Simulation summary

compound & space group & case & functional & remark & strontium Bader net charge at a total defect charge of +2 [e] \\
\hline
tetragonal BaTiO3 & P4mm & Sr on Ba's site & DFT (r2SCAN) & the perfect host is probably unstable at 0 K; this charge state isn't settled & 1.65 \\